First-principles data

Task: estimate the r²SCAN result for Lu₂CoGe₂ (space group C2/m).
Answer: mean Bader basin volume V_Bader of Lu 15.2 Å^3, mean Bader basin volume V_Bader of Co 16.4 Å^3 and mean Bader basin volume V_Bader of Ge 22.5 Å^3

Q: What does r²SCAN give for ordered Sr₀.₇₅Ca₀.₂₅Mg (space group P4/mmm)?
A: The shortest Ca–Mg distance is 3.45 Å and the shortest Sr–Mg distance is 3.62 Å.

Task: estimate the r²SCAN+SOC result for RhI₂Cl (space group C2/m).
Answer: hole-band spin splitting 0.00 meV, valence-band spin-splitting strength αv 0.00 eV Å, magnitude of the conduction-band spin splitting 0.00 meV and conduction band spin splitting parameter αc 0.00 eV Å

Q: What does r²SCAN shifted to the HSE06 gap give for Dy₃CuSnS₇ (space group P6₃) (remark: 4f levels left out)?
A: The theoretical E_onset − Eg is 0.23 eV, the direct absorption onset at α = 10 μm⁻¹ is 3.20 eV, the direct absorption coefficient at 589 nm is 0.00 per μm and the theoretical maximum power conversion efficiency of a 0.5 μm thick solar cell from direct absorption is 7.4 %.

Task: estimate the r²SCAN result for NiSi3 (space group P21/m).
Answer: (ρλ)_max (worst transport axis) 19.3 ×10⁻¹⁶ Ω m²

Task: estimate the r²SCAN+U result for MnTiTeO₆ (space group P-31c).
Answer: Bader partial charge averaged over Mn sites 1.64 e, Bader partial charge averaged over Ti sites 2.39 e, Bader partial charge averaged over Te sites 3.44 e and Bader partial charge averaged over O sites -1.24 e

Task: estimate the r²SCAN shifted to the HSE06 gap+SOC result for MgI₂ (space group R-3m).
Answer: direct absorption onset at α = 1 μm⁻¹ 4.63 eV, theoretical E_onset − Eg 0.76 eV, direct absorption onset at α = 10 μm⁻¹ 5.34 eV, direct absorption coefficient at 589 nm 0.00 per μm and theoretical maximum power conversion efficiency of a 0.5 μm thick solar cell from direct absorption 0.0 %

Q: What does r²SCAN+rVV10 give for In₄AlS₆ (space group Cc)?
A: The plasma frequency is 1.68 eV, the root-mean-square Fermi velocity is 4.29 ×10⁵ m/s, the λ × ρ0 is 74.9 ×10⁻¹⁶ Ω m², the smallest principal plasma frequency is 0.31 eV, the maximum plasma frequency is 2.45 eV and the figure of merit ρλ along the optimal transport axis is 35.0 ×10⁻¹⁶ Ω m².

Task: estimate the HSE06 result for HgFePuO₆ (space group P-31c).
Answer: theoretical direct gap Eg^dir 2.08 eV

Q: What does r²SCAN+rVV10 give for K₃Ce₂ScSe₆ (space group C2/m)?
A: The per-atom electron population of the occupied Se(4p) states is 4.9 and the normalized first moment of the occupied Se 4p projected density of states about the VBM is -2.79 eV.

Q: What does r²SCAN give for Hg₄OF₆ (space group P6₃mc)?
A: The per-atom electron population of the occupied Hg(5d) states is 9.9, the normalized first moment of the occupied Hg 5d projected density of states about the VBM is -4.11 eV, the per-atom electron population of the occupied O(2p) states is 5.1, the normalized first moment of the occupied O 2p projected density of states about the VBM is -2.61 eV, the per-atom electron population of the occupied F(2p) states is 5.7 and the normalized first moment of the occupied F 2p projected density of states about the VBM is -2.64 eV.

Q: What does r²SCAN give for Sr₂Pd₃AuGa₄ (space group P-4m2)?
A: The cell volume per atom is 20.3 Å³/atom.

Task: estimate the r²SCAN+rVV10 shifted to the HSE06 gap result for AuAlTe₂ (space group Ibam).
Answer: long-wavelength limit of the optical refractive index n∞ 2.92, electronic dielectric constant 8.53, 589 nm refractive index 3.28, birefringence in the long-wavelength limit 0.249, birefringence Δn at 589 nm 0.351 and direct absorption onset at α = 1 μm⁻¹ 2.19 eV

Task: estimate the r²SCAN result for Hf2TaSn (space group P4/mmm).
Answer: Bader partial charge averaged over Hf sites 0.90 e, Bader partial charge averaged over Ta sites -0.62 e and Bader partial charge averaged over Sn sites -1.19 e

Task: estimate the r²SCAN result for Y₂CoPt₄Ga₃ (space group P-4m2).
Answer: plasma frequency 3.36 eV, root-mean-square Fermi velocity 4.09 ×10⁵ m/s, λ × ρ0 19.1 ×10⁻¹⁶ Ω m², smallest principal plasma frequency 1.95 eV, maximum plasma frequency 3.87 eV and figure of merit ρλ along the optimal transport axis 14.4 ×10⁻¹⁶ Ω m²

Q: What does r²SCAN give for Hf₄Ti₃ (space group P6₃/m)?
A: The mean Bader basin volume V_Bader of Hf is 23.4 Å^3 and the mean Bader basin volume V_Bader of Ti is 16.0 Å^3.

Task: estimate the r²SCAN+rVV10 result for Ba₂Ac₂Te₅ (space group Cmce).
Answer: Ba-site Vzz -7.05 ×10²¹ V/m², η of the EFG at Ba 1, magnitude of e²qQ/h at the Ba site 40.2 MHz, Ba NQR frequency ν_NQR (highest line) 23.2 MHz, Ac-site Vzz 5.10 ×10²¹ V/m² and η of the EFG at Ac 0.24

Task: estimate the r²SCAN result for BaAu6Al (space group P4/mmm).
Answer: Bader partial charge averaged over Ba sites 1.38 e, Bader partial charge averaged over Au sites -0.57 e and Bader partial charge averaged over Al sites 2.07 e

Task: estimate the r²SCAN shifted to the HSE06 gap result for Sr3CaPa2N6 (space group C2/m).
Answer: refractive index (589 nm, 9° from c) 2.58, refractive index at 589 nm nearly parallel to a* 2.69 and refractive index n along [010] at λ = 589 nm 2.75

Task: estimate the HSE06 result for Pb₂RuO₅ (space group I4mm).
Answer: theoretical direct gap Eg^dir 2.17 eV, theoretical energy gap including spin-orbit interaction 2.05 eV and theoretical Eg^dir (with SOC) 2.07 eV

Q: What does r²SCAN give for ScNi₄Ga (space group F-43m)?
A: The cell volume per atom is 12.5 Å³/atom.

Task: estimate the r²SCAN result for TiMoB4 (space group Immm).
Answer: volume-normalized absorption cross section of a small nanosphere in water (400–700 nm) 20 μm²/μm³ and volume-normalized absorption cross section of a small nanosphere in water (700–1350 nm) 3.2 μm²/μm³

Task: estimate the r²SCAN+rVV10 result for C₆H₁₈Cl₄P₂Re (space group P2₁/c).
Answer: E above hull 3 meV atom⁻¹, E_coh 3.89 eV per atom, volumetric mass density 2.26 g/cc and DFT+SOC formation energy -0.379 eV per atom

Q: What does r²SCAN give for ordered CaGa₁.₅Al₂.₅ (space group P-4m2)?
A: The shortest Ga–Al distance is 2.48 Å, the Ga–Ga nearest-neighbor distance is 2.60 Å, the Al–Al nearest-neighbor distance is 2.64 Å and the shortest Ca–Ga distance is 3.28 Å.